Calculated properties

According to HSE06, interstitial hydrogen close to the interface between pseudomorphic Al0.5Ga0.5N and GaN(0001) (5.1 Å into the GaN from interface 2, the N face, (000-1), of GaN against Al0.5Ga0.5N, bonded to 1 N at charge +1, bonded to 3 Ga at charge -1) (remark: one site in one model; a metastable level; this method missed its lab check) has a (0/-1) charge transition level above the VBM of GaN of 2.02 eV, a (0/-1) charge transition level below the CBM of GaN of 1.20 eV, a (0/-1) charge transition level above the VBM of Al0.5Ga0.5N of 2.26 eV and a (0/-1) charge transition level below the CBM of Al0.5Ga0.5N of 1.89 eV.

At the TASK level, a near-interface O interstitial at HfO2 on GaN(0001) (3.5 Å into the amorphous HfO2 from interface 1, the Ga face, (0001), of GaN against HfO2, bonded to 3 Hf + 1 O at charge 0, bonded to 4 Hf at charge -2) (remark: one site in one model; includes a wider rearrangement of the stack; not converged with the cell's size; the same calculation in HSE06 missed its lab check) shows a (0/-2) charge transition level above the VBM of GaN of 0.27 eV.